Simulation summary

Crystal; System; Theory; Remark; Result
bare Si(100), with buckled dimers (p(2×2)); one impact of a neutral 50 eV Ar atom, incident along the normal, on a line that passes 1.79 Å from Si at the top and 0.84 Å from Si 1.4 Å below the top, slab at 0 K, depths below the host's highest atom, negative above it; r²SCAN molecular dynamics; one trajectory, not a mean; "kinetic energy of the substrate at t = 0.8 fs 0.00 eV; kinetic energy of the substrate at t = 5 fs 0.00 eV; kinetic energy of the substrate at t = 9.2 fs 0.00 eV; kinetic energy of the substrate at t = 13.4 fs 0.04 eV; kinetic energy of the substrate at t = 17.8 fs 0.27 eV; kinetic energy of the substrate at t = 22.3 fs 1.16 eV"
C(0001) (graphite); one impact of a neutral 36 eV Ar atom, incident along the normal, aimed at a point 0.1 Å from the highest C atom, on a line that passes 0.10 Å from C at the top and 1.36 Å from C at the top, slab at 0 K, depths below the host's highest atom, negative above it; r²SCAN molecular dynamics; one trajectory, not a mean; "kinetic energy of the substrate at t = 1 fs 0.00 eV; kinetic energy of the substrate at t = 5.9 fs 0.00 eV; kinetic energy of the substrate at t = 10.9 fs 0.05 eV; kinetic energy of the substrate at t = 16.2 fs 1.10 eV; kinetic energy of the substrate at t = 21.7 fs 7.54 eV; kinetic energy of the substrate at t = 24.6 fs 12.67 eV"
amorphous SiO2 with 4.1 Si-CH3 per nm²; one impact of a neutral 25 eV Ar atom, incident along the normal, aimed at a point 0.1 Å from the highest Si atom, on a line that passes 1.28 Å from H 1.7 Å above the top and 1.40 Å from C 0.8 Å above the top, slab at 0 K, depths below the host's highest atom, negative above it; r²SCAN molecular dynamics; "the total energy wasn't well conserved; one trajectory, not a mean; a learned potential made the glass"; "kinetic energy of the substrate at t = 171.3 fs 8.55 eV; kinetic energy of the substrate at t = 211.5 fs 8.38 eV"
rearranged form of amorphous Si3N4 with F and NH; one impact of a neutral 25 eV Ar atom, incident along the normal, on a line that passes 0.33 Å from H 1.0 Å below the top and 0.78 Å from N 1.8 Å below the top, slab at 0 K, depths below the host's highest atom, negative above it; r²SCAN molecular dynamics; "the total energy wasn't well conserved; one trajectory, not a mean; a learned potential made the glass"; kinetic energy of the substrate at t = 311.9 fs 7.00 eV
bare Pt(111); one impact of a neutral 6.8 eV Xe atom, incident at 45° from the normal, on a line that passes 1.72 Å from Pt at the top and 1.99 Å from Pt at the top, slab at 0 K, depths below the host's highest atom, negative above it; r²SCAN molecular dynamics; one trajectory, not a mean; "kinetic energy of the substrate at t = 135.2 fs 1.15 eV; kinetic energy of the substrate at t = 187.8 fs 0.88 eV; kinetic energy of the substrate at t = 237.7 fs 0.70 eV; kinetic energy of the substrate at t = 287.2 fs 0.89 eV; kinetic energy of the substrate at t = 336.8 fs 1.11 eV; kinetic energy of the substrate at t = 380.7 fs 0.98 eV"
fluorinated monoclinic HfO2(-111) surface with 18.3 F atoms per nm²; one impact of a neutral 15 eV Ar atom, incident along the normal, aimed at a point 0.1 Å from the middle of the widest gap between the top atoms, on a line that passes 1.73 Å from F 1.0 Å above the top and 1.85 Å from F 0.3 Å above the top, slab at 0 K, depths below the host's highest atom, negative above it; r²SCAN molecular dynamics; "the total energy wasn't well conserved; one trajectory, not a mean"; "kinetic energy of the substrate at t = 1.3 fs 0.00 eV; kinetic energy of the substrate at t = 8.9 fs 0.00 eV; kinetic energy of the substrate at t = 16.6 fs 0.01 eV; kinetic energy of the substrate at t = 24.5 fs 0.26 eV; kinetic energy of the substrate at t = 33.5 fs 1.45 eV; kinetic energy of the substrate at t = 37.7 fs 2.38 eV"
bare W(110); one impact of a neutral 5 eV Cl atom, incident along the normal, aimed at a point 0.1 Å from the highest W atom, on a line that passes 0.10 Å from W at the top and 1.48 Å from W 2.1 Å below the top, slab at 0 K, depths below the host's highest atom, negative above it; r²SCAN molecular dynamics; one trajectory, not a mean; "kinetic energy of the substrate at t = 1.3 fs 0.00 eV; kinetic energy of the substrate at t = 11.5 fs 0.01 eV; kinetic energy of the substrate at t = 21 fs 0.04 eV; kinetic energy of the substrate at t = 33.6 fs 0.60 eV; kinetic energy of the substrate at t = 37.1 fs 1.66 eV; kinetic energy of the substrate at t = 50.1 fs 2.51 eV"
MoS2 (monolayer); one impact of a neutral 25 eV H atom, incident along the normal, aimed at a point 0.1 Å from the highest Mo atom, on a line that passes 1.77 Å from S at the top and 1.80 Å from S at the top, slab at 0 K, depths below the host's highest atom, negative above it; r²SCAN molecular dynamics; one trajectory, not a mean; "kinetic energy of the substrate at t = 0.1 fs 0.00 eV; kinetic energy of the substrate at t = 1 fs 0.00 eV; kinetic energy of the substrate at t = 2 fs 0.00 eV; kinetic energy of the substrate at t = 2.9 fs 0.00 eV; kinetic energy of the substrate at t = 3.8 fs 0.00 eV; kinetic energy of the substrate at t = 5 fs 0.17 eV"
bare Si0.5Ge0.5(100), with buckled dimers (p(2×2)); one impact of a neutral 25 eV Ar atom, incident along the normal, on a line that passes 0.80 Å from Ge at the top and 1.81 Å from Ge 1.5 Å below the top, slab at 0 K, depths below the host's highest atom, negative above it; r²SCAN molecular dynamics; one trajectory, not a mean; "kinetic energy of the substrate at t = 35.9 fs 12.31 eV; kinetic energy of the substrate at t = 45.7 fs 12.88 eV; kinetic energy of the substrate at t = 74.6 fs 10.59 eV; kinetic energy of the substrate at t = 116 fs 8.69 eV; kinetic energy of the substrate at t = 143.8 fs 5.61 eV; kinetic energy of the substrate at t = 184.7 fs 4.65 eV"
pristine Mo(110); one impact of a neutral 15 eV Ar atom, normal incidence, aimed 0.1 Å from the topmost Mo atom, impact parameters 0.10 Å to top-layer Mo and 1.47 Å to Mo lying 2.1 Å below the top, slab temperature 0 K, depth measured from the topmost host atom (negative above it); r²SCAN molecular dynamics; one trajectory, not a mean; "kinetic energy of the substrate at t = 1.3 fs 0.00 eV; kinetic energy of the substrate at t = 8.9 fs 0.00 eV; kinetic energy of the substrate at t = 16.6 fs 0.00 eV; kinetic energy of the substrate at t = 24.3 fs 0.01 eV; kinetic energy of the substrate at t = 35 fs 2.41 eV; kinetic energy of the substrate at t = 55.1 fs 6.46 eV"
pristine Cu(111); one impact of a neutral 25 eV Ar atom, impact along the surface normal, target point offset 0.1 Å from the center of the largest top-layer opening, initial lateral distances 1.36 and 1.47 Å to top Cu atoms, substrate temperature 0 K, depths referenced to the highest host atom, positive inward; r²SCAN molecular dynamics; one trajectory, not a mean; "kinetic energy of the substrate at t = 1.2 fs 0.00 eV; kinetic energy of the substrate at t = 7.1 fs 0.00 eV; kinetic energy of the substrate at t = 13 fs 0.00 eV; kinetic energy of the substrate at t = 19.1 fs 0.01 eV; kinetic energy of the substrate at t = 25.5 fs 0.28 eV; kinetic energy of the substrate at t = 30.1 fs 1.84 eV"